DFT results

1. amorphous Ta₂O₅ surface with an OH density of 4.7 nm⁻², reaction O-H* + Mo(NMe2)4 → O-Mo(NMe2)3* + HNMe2 (with further changes of bonds; Mo(NMe2)4 = tetrakis(dimethylamido)molybdenum), 1.27 nm² cell, gas at 10 Pa: transition-state theory on r²SCAN+rVV10 (remark: not checked against measurements; one patch of a glass that a learned potential made; other bonds change too; the path was followed in a higher electronic state; the slab has a lower form; with estimated vibrations) Arrhenius activation energy for product desorption into the gas phase at 250 °C 0.77 eV, log10 of the pre-exponential of the product desorption step in s⁻¹ at 250 °C 13.9, log10 of the rate coefficient for desorption of the gaseous product in s⁻¹ at 250 °C 6.5
2. amorphous TiO₂ surface with an OH density of 4.1 nm⁻², reaction C2H3O2* + H2 → AcOH + H* at a full inhibitor layer of acetic acid (bound by AcOH + OH* → C2H3O2* + H2O; 4.1 per nm²), 1.46 nm² cell, gas at 10 Pa: transition-state theory on HSE06-D3(BJ)//r²SCAN+rVV10 (remark: r2SCAN+rVV10 missed its lab check on layers' densities and losses; one patch of a glass that a learned potential made) Arrhenius activation energy for product desorption into the gas phase at 250 °C 1.09 eV, log10 of the rate coefficient for desorption of the gaseous product in s⁻¹ at 250 °C 7.8
3. amorphous SiO2 with 4.1 OH per nm², reaction C3H9OSi* + H* → C3H10OSi at a full inhibitor layer of (diethylamino)trimethylsilane (bound by SiMe3(NEt2) + H* → SiC3H9* + C4H11N; 2.8 per nm²), 1.45 nm² cell: transition-state theory on ωB97M-V//r²SCAN+rVV10 (remark: r2SCAN+rVV10 missed its lab check on layers' densities and losses; one patch of a glass that a learned potential made; the slab has a lower form; with estimated vibrations) Arrhenius activation energy for product desorption into the gas phase at 250 °C 0.61 eV, log10 of the rate coefficient for desorption of the gaseous product in s⁻¹ at 250 °C 11.6
4. amorphous Al₂O₃ surface with an OH density of 7.2 nm⁻², reaction OH* + triazole → C2H2N3* + H2O (triazole = 1,2,4-triazole), 1.11 nm² cell, gas at 10 Pa: transition-state theory on r²SCAN+rVV10 (remark: not checked against measurements; one patch of a glass that a learned potential made; other bonds change too; the slab has a lower form) Arrhenius activation energy for product desorption into the gas phase at 250 °C 0.62 eV, log10 of the pre-exponential of the product desorption step in s⁻¹ at 250 °C 16.8, log10 of the rate coefficient for desorption of the gaseous product in s⁻¹ at 250 °C 10.8
5. a-Si₃N₄ with 4.3 NH₂/nm² and 4.3 NH/nm², reaction N-H* + Ru(EtCp)(NC4H4) → N-Ru(EtCp)* + pyrrole (Ru(EtCp)(NC4H4) = (ethylcyclopentadienyl)(pyrrolyl)ruthenium), 1.16 nm² cell, gas at 10 Pa: transition-state theory on ωB97M-V//r²SCAN+rVV10 (remark: not checked against measurements; its edge-sharing tetrahedra may be unusually reactive; one patch of a glass that a learned potential made; the slab has a lower form) Arrhenius activation energy for product desorption into the gas phase at 250 °C 1.13 eV, log10 of the rate coefficient for desorption of the gaseous product in s⁻¹ at 250 °C 7.8
6. disordered RuO₂ on Ru(0001) with an OH density of 3.8 nm⁻² (ruthenium native-oxide model), reaction OH* + BuSH → SBu* + H2O (BuSH = butanethiol), 1.57 nm² cell, gas at 10 Pa: transition-state theory on r²SCAN+rVV10 (remark: not checked against measurements; one patch of a glass that a learned potential made; other bonds change too) Arrhenius activation energy for product desorption into the gas phase at 250 °C 0.99 eV, log10 of the pre-exponential of the product desorption step in s⁻¹ at 250 °C 16.8, log10 of the rate coefficient for desorption of the gaseous product in s⁻¹ at 250 °C 7.2
7. TiN(100) (clean surface), reaction [C2H3O2]* + Mo(C6H6)2 → [C2H3O2]Mo(C6H6)* + C6H6 at a full inhibitor layer of acetic acid (bound by AcOH → C2H3O2* + ½ H2; 5.6 per nm²), 1.78 nm² cell, gas at 10 Pa: transition-state theory on optB88-vdW//r²SCAN+rVV10 (remark: not checked against measurements; with estimated vibrations) Arrhenius activation energy for product desorption into the gas phase at 250 °C 0.61 eV, log10 of the rate coefficient for desorption of the gaseous product in s⁻¹ at 250 °C 10.0
8. hydroxylated (-111) surface of monoclinic ZrO₂, with 4.5 bridging OH groups per nm², reaction O-H* + MoCl5 → O-MoCl4* + HCl, 1.33 nm² cell, gas at 10 Pa: transition-state theory on optB88-vdW//r²SCAN+rVV10 (remark: not checked against measurements; with estimated vibrations) Arrhenius activation energy for product desorption into the gas phase at 250 °C 0.50 eV, log10 of the rate coefficient for desorption of the gaseous product in s⁻¹ at 250 °C 10.9
9. amorphous HfO₂ surface with an OH density of 6.7 nm⁻², reaction O-H* + HfI4 → O-HfI3* + HI at a full inhibitor layer of butanethiol (bound by BuSH + OH* → C4H9S* + H2O; 3.3 per nm²), less one molecule per cell,, 1.19 nm² cell, gas at 10 Pa: transition-state theory on optB88-vdW//r²SCAN+rVV10 (remark: not checked against measurements; one patch of a glass that a learned potential made; the separated products may be too high; with estimated vibrations) Arrhenius activation energy for product desorption into the gas phase at 250 °C 0.48 eV, log10 of the rate coefficient for desorption of the gaseous product in s⁻¹ at 250 °C 10.9
10. Cu₂O(100) slab with 5.6 bridge-bonded OH per nm² (native Cu oxide model), reaction O-H* + MoCl5 → O-MoCl4* + HCl, 1.43 nm² cell, gas at 10 Pa: transition-state theory on optB88-vdW//r²SCAN+rVV10 (remark: not checked against measurements) Arrhenius activation energy for product desorption into the gas phase at 250 °C 0.35 eV, log10 of the rate coefficient for desorption of the gaseous product in s⁻¹ at 250 °C 12.3
11. amorphous WO₃ with 4.1 OH/nm² (model of the native oxide on W), reaction O-H* + HfCp2Cl2 → O-Hf(C5H5)2Cl* + HCl (HfCp2Cl2 = dichlorobis(cyclopentadienyl)hafnium), 1.46 nm² cell, gas at 10 Pa: transition-state theory on ωB97M-V//r²SCAN+rVV10 (remark: not checked against measurements; a structure isn't fully relaxed; one patch of a glass that a learned potential made) Arrhenius activation energy for product desorption into the gas phase at 250 °C 0.37 eV, log10 of the rate coefficient for desorption of the gaseous product in s⁻¹ at 250 °C 11.7
12. (3 NH₂ + 1 NH₃) per 4 top Al atoms on AlN(0001), reaction N-H* + Ru(EtCp)(NC4H4) → N-Ru(EtCp)* + pyrrole (Ru(EtCp)(NC4H4) = (ethylcyclopentadienyl)(pyrrolyl)ruthenium), 1.00 nm² cell, gas at 10 Pa: transition-state theory on rev-vdW-DF2//r²SCAN+rVV10 (remark: not checked against measurements; other bonds change too; the polar slab has an unscreened field) Arrhenius activation energy for product desorption into the gas phase at 250 °C 0.41 eV, log10 of the rate coefficient for desorption of the gaseous product in s⁻¹ at 250 °C 11.9